{"compound": "V₃Cr₃Ge₂", "space_group": "Pmm2, no. 25", "method": "PET-OMat-S (machine-learned potential)", "remark": "without LO-TO splitting", "highest Γ-point phonon frequency [cm-1]": 321}
{"compound": "CsPdBr₃", "space_group": "P6₃/mmc, no. 194", "method": "MACE-MPA-0 (machine-learned potential)", "remark": "without LO-TO splitting", "highest Γ-point phonon frequency [cm-1]": 196}
{"compound": "Fe₂Pt₂PdNi", "space_group": "P4mm, no. 99", "method": "EAM (force field)", "remark": "without LO-TO splitting", "highest Γ-point phonon frequency [cm-1]": 244}
{"compound": "TiNiSi₂", "space_group": "P4/mmm, no. 123", "method": "PET-OMat-S (machine-learned potential)", "remark": "without LO-TO splitting", "highest Γ-point phonon frequency [cm-1]": 392}
{"compound": "Cs2TiCl4IBr", "space_group": "I4mm", "method": "MACE-MPA-0 (machine-learned potential)", "remark": "without LO-TO splitting", "highest Γ-point phonon frequency [cm-1]": 308}
{"compound": "LaZnGe", "space_group": "P63/mmc", "method": "r2SCAN meta-GGA", "remark": "without LO-TO splitting", "highest Γ-point phonon frequency [cm-1]": 242}
{"compound": "Ca₄BiS₂Cl", "space_group": "I4/mmm, no. 139", "method": "GGA-PBEsol", "remark": "without LO-TO splitting", "highest Γ-point phonon frequency [cm-1]": 256}
{"compound": "WRhNi₂", "space_group": "P4/mmm, no. 123", "method": "PET-OMat-S (machine-learned potential)", "remark": "without LO-TO splitting", "highest Γ-point phonon frequency [cm-1]": 228}
{"compound": "TaCoSi", "space_group": "F-43m", "method": "WC", "remark": "without LO-TO splitting", "highest Γ-point phonon frequency [cm-1]": 350}
{"compound": "Ba₂AlPbS₆", "space_group": "P4/mmm, no. 123", "method": "MACE-MPA-0 (machine-learned potential)", "remark": "without LO-TO splitting", "highest Γ-point phonon frequency [cm-1]": 410}
{"compound": "Ir₃Ge", "space_group": "Fm3̄m, no. 225", "method": "r2SCAN meta-GGA", "remark": "without LO-TO splitting", "highest Γ-point phonon frequency [cm-1]": 145}
{"compound": "PtIrCu₂Al₆", "space_group": "P3m1, no. 156", "method": "MACE-MPA-0 (machine-learned potential)", "remark": "without LO-TO splitting", "highest Γ-point phonon frequency [cm-1]": 364}
{"compound": "WMo₂Ru₂", "space_group": "I4mm, no. 107", "method": "PET-OMat-S (machine-learned potential)", "remark": "without LO-TO splitting", "highest Γ-point phonon frequency [cm-1]": 237}
{"compound": "Mg₂CdHgTe₄", "space_group": "I4̄, no. 82", "method": "GGA-PBEsol", "remark": "without LO-TO splitting", "highest Γ-point phonon frequency [cm-1]": 255}
{"compound": "Tl₂ZnS₂", "space_group": "Ibam, no. 72", "method": "PET-OMAD-S (machine-learned potential)", "remark": "without LO-TO splitting", "highest Γ-point phonon frequency [cm-1]": 295}
{"compound": "YbHg2P2", "space_group": "P-3m1", "method": "MACE-MPA-0 (machine-learned potential)", "remark": "without LO-TO splitting", "highest Γ-point phonon frequency [cm-1]": 239}
{"compound": "Sc2TiIn", "space_group": "P4/mmm", "method": "HSE06 hybrid DFT", "remark": "without LO-TO splitting", "highest Γ-point phonon frequency [cm-1]": 245}
{"compound": "HfHgGa₂", "space_group": "P4/mmm, no. 123", "method": "GGA-PBEsol", "remark": "without LO-TO splitting", "highest Γ-point phonon frequency [cm-1]": 189}
{"compound": "GaAlAs2", "space_group": "P-4m2", "system": "+3.6% shear strain between [100] and [001]", "method": "GGA-PBEsol", "remark": "without LO-TO splitting", "highest Γ-point phonon frequency [cm-1]": 384}
{"compound": "Zr₄FeCu₃", "space_group": "Pmmm, no. 47", "method": "MACE-MPA-0 (machine-learned potential)", "remark": "without LO-TO splitting", "highest Γ-point phonon frequency [cm-1]": 180}
{"compound": "La₂Fe₂Al₂C", "space_group": "C2/m, no. 12", "method": "MACE-MPA-0 (machine-learned potential)", "remark": "doubtful: it relaxed to a cell whose proportions differ from the given one's by over 8%; without LO-TO splitting", "highest Γ-point phonon frequency [cm-1]": 815}
{"compound": "Hf₂MnPt₉", "space_group": "P4/mmm, no. 123", "method": "GGA-PBEsol", "remark": "without LO-TO splitting", "highest Γ-point phonon frequency [cm-1]": 209}
{"compound": "SrCd₃Ga₂", "space_group": "P6/mmm, no. 191", "method": "AM05", "remark": "without LO-TO splitting", "highest Γ-point phonon frequency [cm-1]": 200}
{"compound": "C₁₀H₄Br₄N₂", "space_group": "Cc, no. 9", "system": "at 6 GPa", "method": "rVV10", "remark": "doubtful: the cell isn't fully relaxed; without LO-TO splitting", "highest Γ-point phonon frequency [cm-1]": 3202}